Computed values

According to r2SCAN+U and HSE06, CaLaMnSnO6 [P1] has a band center of the strongest IR absorption of 591 cm^-1, an infrared intensity I_IR of the strongest IR-active phonon of 761 km/mol, a total IR intensity of 8808 km/mol and a max. polar LO freq. of 718 cm^-1.

According to DFT (r2SCAN), tetragonal AgNaF₄ [I4/mcm] has a band center of the strongest IR absorption of 571 cm^-1, an infrared intensity I_IR of the strongest IR-active phonon of 318 km/mol, a total IR intensity of 908 km/mol and a max. polar LO freq. of 621 cm^-1.

According to r2SCAN+rVV10 and r2SCAN, monoclinic Ga₂Te₅ (digallium pentatelluride) [Cc] has a band center of the strongest IR absorption of 53 cm^-1, an infrared intensity I_IR of the strongest IR-active phonon of 836 km/mol, a total IR intensity of 1639 km/mol and a max. polar LO freq. of 250 cm^-1.

According to DFT (r2SCAN), monoclinic Sn₃In₂S₇ [P2₁/m] has a band center of the strongest IR absorption of 143 cm^-1, an infrared intensity I_IR of the strongest IR-active phonon of 1810 km/mol, a total IR intensity of 7703 km/mol and a max. polar LO freq. of 320 cm^-1.

At the DFT (r2SCAN) level, tetragonal Cu₂Y₂O₂TeSe [P4mm] shows a band center of the strongest IR absorption of 361 cm^-1, an infrared intensity I_IR of the strongest IR-active phonon of 2867 km/mol, a total IR intensity of 5437 km/mol and a max. polar LO freq. of 563 cm^-1.

At the r2SCAN+U and HSE06 level, Mn2GeO4 [Pnma] shows a band center of the strongest IR absorption of 681 cm^-1, an infrared intensity I_IR of the strongest IR-active phonon of 498 km/mol, a total IR intensity of 3872 km/mol and a max. polar LO freq. of 818 cm^-1.

According to DFT (r2SCAN), scheelite-type hafnium orthosilicate [I4₁/a] has a band center of the strongest IR absorption of 852 cm^-1, an infrared intensity I_IR of the strongest IR-active phonon of 2390 km/mol, a total IR intensity of 5843 km/mol and a max. polar LO freq. of 1025 cm^-1.

At the r2SCAN and HSE06 level, monoclinic OsLa₂LiO₆ [P2₁/c] shows a band center of the strongest IR absorption of 359 cm^-1, an infrared intensity I_IR of the strongest IR-active phonon of 1032 km/mol, a total IR intensity of 9404 km/mol and a max. polar LO freq. of 684 cm^-1.

According to DFT (r2SCAN), cubic AlCo₄CuSe₈ [F4̄3m] has a band center of the strongest IR absorption of 354 cm^-1, an infrared intensity I_IR of the strongest IR-active phonon of 769 km/mol, a total IR intensity of 847 km/mol and a max. polar LO freq. of 358 cm^-1.

According to DFT (r2SCAN), Rb2PdF6 [Fm-3m] has a band center of the strongest IR absorption of 596 cm^-1, an infrared intensity I_IR of the strongest IR-active phonon of 788 km/mol, a total IR intensity of 1027 km/mol and a max. polar LO freq. of 628 cm^-1.

At the r2SCAN+U and HSE06 level, Fe2(SeO3)3 [P63/m] shows a band center of the strongest IR absorption of 655 cm^-1, an infrared intensity I_IR of the strongest IR-active phonon of 2926 km/mol, a total IR intensity of 11609 km/mol and a max. polar LO freq. of 921 cm^-1.

According to DFT (r2SCAN), rhombohedral RhAl₃S₆ [R3̄] has a band center of the strongest IR absorption of 361 cm^-1, an infrared intensity I_IR of the strongest IR-active phonon of 3011 km/mol, a total IR intensity of 5997 km/mol and a max. polar LO freq. of 438 cm^-1.